DFT results

LDA predicts that CaBi₃ [Pm3̄m] (remark: doubtful) has a density of states within about 0.2 eV of the Fermi level of 0.448 states/eV per atom and a mean Fermi velocity of 9.785 10⁵ m/s.
PBE predicts that TaSi₄C₅ [P3m1] has a density of states within about 0.2 eV of the Fermi level of 0.267 states/eV per atom.
LDA gives NiAl₂ [P3̄m1] (biaxially strained by +0.5% in the (0001) plane) a density of states within about 0.2 eV of the Fermi level of 0.422 states/eV per atom.
PBE predicts that PtCoB₂ [I4̄m2] (using the FeCoB₂ cell parameters) has a density of states within about 0.2 eV of the Fermi level of 0.265 states/eV per atom.
PBE gives a sheet of Nb2Se3Te a density of states within about 0.2 eV of the Fermi level of 0.870 states/eV per atom.
PBEsol predicts that TiNiSi₂ [P4/mmm] (biaxially strained by +2% in the (001) plane) has a density of states within about 0.2 eV of the Fermi level of 0.457 states/eV per atom, a mean Fermi velocity of 4.396 10⁵ m/s, an energy relative to the unstrained cell of 7.732 meV/atom and a mean in-plane stress, positive in tension of 5.322 GPa.
WC predicts that ZrWC₂ [Pmm2] has a density of states within about 0.2 eV of the Fermi level of 0.762 states/eV per atom and a mean Fermi velocity of 2.915 10⁵ m/s.
PBE gives Ag₃Au₃GaSb [R3m] a density of states within about 0.2 eV of the Fermi level of 0.279 states/eV per atom.
PBEsol predicts that Ti4AlSiC2 [Pm] has a density of states within about 0.2 eV of the Fermi level of 0.438 states/eV per atom.
TPSS predicts that FeB-type TiSi [Pnma] has a density of states within about 0.2 eV of the Fermi level of 0.301 states/eV per atom.
PBEsol predicts that MoMn [Pm-3m] has a density of states within about 0.2 eV of the Fermi level of 1.464 states/eV per atom, a mean Fermi velocity of 3.371 10⁵ m/s and an energy relative to the Cmmm structure of 12.31 meV/atom.
PBE gives Pt₃CoSi₄ [Pm] a density of states within about 0.2 eV of the Fermi level of 0.285 states/eV per atom.
PBE predicts that PbSi3C2Ge2 [Cmm2] (-3% uniaxial strain along [001]) has a density of states within about 0.2 eV of the Fermi level of 0.312 states/eV per atom, an energy relative to the unstrained cell of 4.318 meV/atom and a uniaxial stress, positive in tension of -2.713 GPa.
PBE gives InAgO [P4/mmm] a density of states within about 0.2 eV of the Fermi level of 0.170 states/eV per atom and a mean Fermi velocity of 6.633 10⁵ m/s.
PBE gives CGeSi₄ [P3m1] (remark: doubtful) a density of states within about 0.2 eV of the Fermi level of 0.107 states/eV per atom.
WC predicts that cesium tribromocuprate(II) [P6₃/mmc] has a density of states within about 0.2 eV of the Fermi level of 0.865 states/eV per atom and a largest spin moment on one atom of 0.236 μB.